DFT results

| Formula | Space group | Functional | Volume [Å³/atom] |
|---|---|---|---|
| tetragonal K4InCl5 | #87 | r2SCAN+rVV10 | 30.6 |